According to DFT (LDA), cubic MnCo<sub>2</sub>Pb (Fm-3m) has a magnetic moment per atom of 1.26 μB per atom.
At the HSE03 level, VPt3Se5Te3 (P3m1) shows a magnetic moment per atom of 0.14 μB per atom.
According to DFT (r2SCAN), tetragonal Fe<sub>5</sub>BGe<sub>2</sub> (I4/mcm) (+2% biaxial strain in the (100) plane) has a magnetic moment per atom of 1.43 μB per atom.
According to hybrid DFT (HSE06), CrGaB2O6 (R-3) (spins parallel) has a magnetic moment per atom of 0.30 μB per atom.
According to r2SCAN+rVV10, Co2Ga2Se5 (P-3m1) has a magnetic moment per atom of 0.22 μB per atom.
At the HSE06+D3(BJ) level, monoclinic PtSe3TeV (Cm) shows a magnetic moment per atom of 0.17 μB per atom.
According to LDA (VWN), orthorhombic CoPt<sub>3</sub>Ni<sub>4</sub> (Imm2) has a magnetic moment per atom of 0.68 μB per atom.
According to DFT (r2SCAN), trigonal OsF<sub>6</sub> (P-31m) has a magnetic moment per atom of 0.29 μB per atom.
According to DFT (r2SCAN), CuFeS2 (I-4) has a magnetic moment per atom of 0.00 μB per atom.
According to DFT-PBEsol, Co4N (Pm-3m) (-2% uniaxial strain along [001]) has a magnetic moment per atom of 1.22 μB per atom.
At the optB86b-vdW level, tetragonal ZrTaFe<sub>2</sub>Ir<sub>2</sub>Ga<sub>2</sub> (P-4m2) shows a magnetic moment per atom of 0.13 μB per atom.
According to DFT (LDA), rhombohedral Ni<sub>4</sub>Sn (R-3m) has a magnetic moment per atom of 0.30 μB per atom.